1. Sb2Se3 (space group Pnma), sheet, 2 layers: PBE+D3(BJ) hole mass (harmonic mean over directions) 0.793 m_e
2. RuSeTe (space group Pmn21): PET-OMAD-S (machine-learned potential) formation energy -0.36 eV/atom